When Mo3Rh2Pt (P-6m2) is calculated with vdW-DF3-opt2, the c<sub>33</sub> is 522.7 GPa, the c<sub>44</sub> is 136.4 GPa, the Poisson's ratio (Hill) is 0.329, the polycrystalline longitudinal sound velocity is 5.731 km s⁻¹, the polycrystalline transverse sound velocity is 2.896 km s⁻¹ and the elastic Debye temperature θ<sub>D</sub> is 394.1 K.
We ran HSE06 hybrid DFT on Al4 As1 P3 (#160) (-0.5% biaxial strain in the (0001) plane) and found that its calculated lowest direct bandgap is 3.018 eV.